First-principles data

With PET-MAD-S 1.6 (machine-learned potential), we obtain for the (10-10) surface of Hf2TiC3 (P-3m1) (11.2 Å film) a surface energy of 4.06 J/m2.
Calculations on AlScN2 (P-6m2) with PET-MAD-S 1.6 (machine-learned potential) yield a volume of 11.7 Å³/atom.
With r2SCAN, we obtain for the (111) surface of cubic Ag2O (Pn-3m) (13.6 Å film) an ionization energy of 4.97 eV.
With HSE06+D3(BJ), we obtain for a two-dimensional structure of rhombohedral BiI3 (R-3) (1 layer) an electron affinity of 3.78 eV.
With r2SCAN, we obtain for a sheet of PbI2 a mean in-plane Young's modulus of the sheet of 14.63 N/m.
With PBE, we obtain for a (11-20) slab of CrCuS2 (R3m) (6.9 Å film) a largest spin moment on one atom of 3.084 μB.
With PET-MAD-S 1.6 (machine-learned potential), we obtain for TiW2CN2 (P-6m2) (remark: without LO-TO splitting) a top optical phonon of 637 cm-1.
With PBEsol, we obtain for Mg3Li (Fm-3m) a density of states within about 0.4 eV of the Fermi level of 0.328 states/eV per atom, a shear modulus (Hill average) of 18.35 GPa, a Young's modulus (Hill average) of 46.26 GPa, an energy of mixing from Li and Mg in the Im-3m structure of -53.80 meV/atom and a Poisson's ratio (Hill average) of 0.261.
Calculations on SrBaH3NSe6 (P-62c) with PET-MAD-S 1.6+D3(BJ) (machine-learned potential) (remark: doubtful: the cell and its end members may not have kept one structure) yield an energy of mixing from Ba2H3NSe6 and Sr2H3NSe6 in the P-62m structure of 6.031 meV/atom.
With PBEsol, we obtain for a (10-10) slab of wurtzite AlAs (10.4 Å film) a surface energy of 0.71 J/m2.
With HSE06, we obtain for a (11-20) slab of Ga3In2As4Sb (R3m) (8.4 Å film) a calculated band gap of 1.62 eV.
With PW91, we obtain for a sheet of VF4 an electron affinity of 6.79 eV.